| Formula | Space group | System | Theory | Remark | Result |
|---|---|---|---|---|---|
| GeSi2N4 | Pm | neutral missing N atom (VN) (site 5 of 8), 28-atom cell | DFT-PBE | doubtful | net magnetic moment of the simulation cell (spin only) 0.415 μB; maximum atom-resolved spin moment 0.050 μB |
| CdZnSiO4 | I212121 | substitutional Al on the Si site (AlSi), 1 in 4 | PBE+D3 | doubtful | net magnetic moment of the simulation cell (spin only) 0.999 μB |
| ordered LiTa0.5Nb0.5O3 | R3 | substitutional Sn on the Ta site (SnTa), 1 in 4 | DFT (LDA) | - | net magnetic moment of the simulation cell (spin only) 0.999 μB; maximum atom-resolved spin moment 0.151 μB |
| LiH2N | C2 | substitutional S on the N site (SN), 1 in 8 | DFT-PBEsol | - | net magnetic moment of the simulation cell (spin only) 1 μB; maximum atom-resolved spin moment 0.232 μB |
| AlGaO3 | R3c | neutral missing Al atom (VAl), 40-atom cell | DFT-PBE | - | net magnetic moment of the simulation cell (spin only) 2.999 μB; maximum atom-resolved spin moment 0.435 μB |
| phoenicochroite (CrPb2O5) | - | neutral Pb self-interstitial (Pb_i), 32-atom cell | DFT-r2SCAN | - | net magnetic moment of the simulation cell (spin only) 2 μB; maximum atom-resolved spin moment 0.689 μB |
| Sb2Se3 | Pnma | substitutional Ti on the Sb site (TiSb) (6-fold site), 12.5% Ti | DFT (LDA) | - | net magnetic moment of the simulation cell (spin only) 0.991 μB; maximum atom-resolved spin moment 0.863 μB |
| ScBiO3 | R3c | substitutional Pb on the Sc site (PbSc), 1 in 6 | DFT-r2SCAN | - | net magnetic moment of the simulation cell (spin only) 1 μB; maximum atom-resolved spin moment 0.224 μB |
| α-Mg3Sb2 | - | neutral F interstitial (F_i), 30-atom cell | DFT-PBEsol | doubtful: the moment doesn't fit the electron count, so bands are partly filled on this k-mesh | net magnetic moment of the simulation cell (spin only) 0.514 μB; maximum atom-resolved spin moment 0.048 μB |
| InGa3Al2As6 | P3m1 | substitutional Ge on the Ga site (GeGa) (site 1 of 3), 1 in 12 | DFT-PBE | doubtful | net magnetic moment of the simulation cell (spin only) 0.384 μB; maximum atom-resolved spin moment 0.038 μB |
| CsCNS | Pnma | substitutional Ga on the C site (GaC), 1 in 8 | DFT (LDA) | - | net magnetic moment of the simulation cell (spin only) 1 μB; maximum atom-resolved spin moment 0.538 μB |
| PbHfO3 | Pbam | substitutional In on the Pb site (InPb) (4-fold site), 1 in 8 | DFT-PBE | doubtful | net magnetic moment of the simulation cell (spin only) 0.999 μB |
| LiMgVO4 | Cmcm | Cd substituting for Li, 1 in 4 | DFT-PBE | - | net magnetic moment of the simulation cell (spin only) 1 μB; maximum atom-resolved spin moment 0.609 μB |
| MgZn2S3 | R3m | substitutional Ga on the Zn site (GaZn) (site 1 of 2), 1 in 8 | DFT-PBEsol | doubtful: the moment doesn't fit the electron count, so bands are partly filled on this k-mesh | net magnetic moment of the simulation cell (spin only) 0.630 μB; maximum atom-resolved spin moment 0.133 μB |
| ordered BaZr0.5Ti0.5O3 | P4mm | substitutional F on the O site (FO) (next to 2 Zr), 1 in 24 | DFT-PBE | doubtful | net magnetic moment of the simulation cell (spin only) 0.259 μB; maximum atom-resolved spin moment 0.033 μB |
| InGa5N6 | P3m1 | neutral missing Ga atom (VGa) (site 2 of 5), 36-atom cell | DFT-PBE | doubtful: the moment doesn't fit the electron count, so bands are partly filled on this k-mesh | net magnetic moment of the simulation cell (spin only) 2.188 μB; maximum atom-resolved spin moment 0.511 μB |
| Ti3VO8 | Pm | substitutional Cl on the O site (Cl_O) (site 3 of 8), 1 in 16 | DFT-PBE | - | net magnetic moment of the simulation cell (spin only) 3 μB; maximum atom-resolved spin moment 1.397 μB |
| C | Ia-3 | Al substitutional (AlC), 1 in 32 | DFT-r2SCAN | - | net magnetic moment of the simulation cell (spin only) 1 μB; maximum atom-resolved spin moment 0.331 μB |
| TiNbCo4 | F-43m | substitutional W on the Nb site (WNb), 1 in 4 | DFT-PBE | doubtful | net magnetic moment of the simulation cell (spin only) 6.07 μB |
| ZrSn3Se8 | P-3m1 | I substituting for Se (next to 3 Sn), 6.25% I | PBE+D3(BJ) | doubtful | net magnetic moment of the simulation cell (spin only) 0.258 μB; maximum atom-resolved spin moment 0.044 μB |
| ordered MoS1.5Se0.5 | P-3m1 | substitutional Sb on the Se site (SbSe), 1 in 6 | r2SCAN+D3(BJ) | doubtful: the moment doesn't fit the electron count, so bands are partly filled on this k-mesh | net magnetic moment of the simulation cell (spin only) 0.873 μB; maximum atom-resolved spin moment 0.125 μB |
| TiRuTe | F-43m | As substituting for Te, 1 in 8 | DFT-r2SCAN | doubtful | net magnetic moment of the simulation cell (spin only) 0.425 μB; maximum atom-resolved spin moment 0.067 μB |
| MgZn4O5 | Imm2 | Fe substituting for Zn (site 1 of 2), 25% Fe | rev-vdW-DF2+U | - | net magnetic moment of the simulation cell (spin only) 4 μB; maximum atom-resolved spin moment 3.734 μB |
| CuAgGa2Se4 | I-4 | substitutional Pd on the Cu site (PdCu), 1 in 4 | DFT-PBEsol | - | net magnetic moment of the simulation cell (spin only) 0.931 μB; maximum atom-resolved spin moment 0.369 μB |
| Li16Nb2N8O | R-3 | neutral Li vacancy (next to 6 Li and 4 N), 27-atom cell | DFT-PBE | doubtful | net magnetic moment of the simulation cell (spin only) 1 μB |
| ordered MoS1.5Te0.5 | P3m1 | neutral missing Mo atom (VMo) (next to 3 S and 3 Te), 24-atom cell | DFT (LDA) | doubtful: the moment doesn't fit the electron count, so bands are partly filled on this k-mesh | net magnetic moment of the simulation cell (spin only) 0.632 μB; maximum atom-resolved spin moment 0.080 μB |
| w-BN | P63mc | substitutional Si on the B site (SiB), 1 in 18 | DFT-PBEsol | doubtful | net magnetic moment of the simulation cell (spin only) 0.183 μB; maximum atom-resolved spin moment 0.007 μB |
| inverse spinel MgGa2O4 | Imma | neutral missing Ga atom (VGa) (4-fold site), 28-atom cell | r2SCAN+D3(BJ) | - | net magnetic moment of the simulation cell (spin only) 3 μB; maximum atom-resolved spin moment 0.679 μB |
| ilmenite-type NiTiO3 | - | substitutional Fe on the Ni site (FeNi), 25% Fe | WC | not the ground state | net magnetic moment of the simulation cell (spin only) 10 μB; maximum atom-resolved spin moment 3.740 μB |
| MgCdZnO3 | P3m1 | substitutional Cu on the Zn site (CuZn) (site 1 of 2), 25% Cu | DFT-PBE | doubtful | net magnetic moment of the simulation cell (spin only) 1.062 μB; maximum atom-resolved spin moment 0.654 μB |
| ScInAl2O6 | R3 | neutral F interstitial (F_i), 40-atom cell | DFT-PBEsol | - | net magnetic moment of the simulation cell (spin only) 1 μB; maximum atom-resolved spin moment 0.108 μB |
| halite (NaCl) | - | neutral missing Cl atom (VCl), 32-atom cell | DFT-PBEsol | - | net magnetic moment of the simulation cell (spin only) 1 μB; maximum atom-resolved spin moment 0.014 μB |